{"compound": "Pt4Pd2Ge3", "space_group": "No. 38", "method": "PET-OMAD-S (machine-learned potential)", "shear modulus (Hill average) [GPa]": 38.71, "Young's modulus (Hill average) [GPa]": 108.8, "highest zone-centre vibration of the computed cell [cm⁻¹]": 245.6, "energy of mixing from Pd2Ge and Pt2Ge in the P-62m structure [meV/atom]": 4.592}
{"compound": "Ga5InP5As", "space_group": "No. 156", "method": "DFT (PBE)", "shear modulus (Hill average) [GPa]": 44.59, "Young's modulus (Hill average) [GPa]": 110.3, "elastic constant C11 [GPa]": 135.7, "elastic constant C12 [GPa]": 39.97}
{"compound": "LiCuTi4S8", "space_group": "F-43m", "method": "PET-OMat-S (machine-learned potential)", "shear modulus (Hill average) [GPa]": 28.78, "Young's modulus (Hill average) [GPa]": 76.58, "highest zone-centre vibration of the computed cell [cm⁻¹]": 447.3, "energy of mixing from LiTi2S4 and CuTi2S4 in the Fd-3m structure [meV/atom]": 1.872}
{"compound": "ordered In0.5Ga0.5N", "space_group": "No. 12", "method": "r²SCAN+D3(BJ)", "shear modulus (Hill average) [GPa]": 111.6, "Young's modulus (Hill average) [GPa]": 285.4, "elastic constant C11 [GPa]": 377.0, "elastic constant C12 [GPa]": 162.2, "elastic constant C13 [GPa]": 100.8, "elastic constant C33 [GPa]": 452.2}
{"compound": "PtS", "space_group": "P42/mmc", "method": "DFT (PBEsol)", "shear modulus (Hill average) [GPa]": 33.84, "Young's modulus (Hill average) [GPa]": 94.38, "elastic constant C11 [GPa]": 211.3, "elastic constant C12 [GPa]": 66.18, "elastic constant C13 [GPa]": 139.7, "elastic constant C33 [GPa]": 326.8}
{"compound": "ordered Zn0.25Cd0.75Te", "space_group": "No. 215", "method": "bond-order (force field)", "shear modulus (Hill average) [GPa]": 18.13, "Young's modulus (Hill average) [GPa]": 47.20, "energy of mixing from CdTe and ZnTe in the F-43m structure [meV/atom]": 10.14, "Poisson's ratio (Hill average)": 0.302, "longitudinal speed of sound in a polycrystal [km/s]": 3.298, "transverse speed of sound in a polycrystal [km/s]": 1.756}
{"compound": "ordered Hf0.5Ti0.5Cl4", "space_group": "No. 3", "method": "PBE+D3(BJ)", "shear modulus (Hill average) [GPa]": 6.47, "Young's modulus (Hill average) [GPa]": 16.38, "highest zone-centre vibration of the computed cell [cm⁻¹]": 440.3, "energy of mixing from HfCl4 and TiCl4 in the P2/c structure [meV/atom]": 1.118}
{"compound": "ordered Sc0.625In0.375N", "space_group": "No. 35", "method": "PET-MAD-S 1.6+D3(BJ) (machine-learned potential)", "shear modulus (Hill average) [GPa]": 130.2, "Young's modulus (Hill average) [GPa]": 321.2, "highest zone-centre vibration of the computed cell [cm⁻¹]": 633.0, "Poisson's ratio (Hill average)": 0.233, "longitudinal speed of sound in a polycrystal [km/s]": 7.853, "transverse speed of sound in a polycrystal [km/s]": 4.633}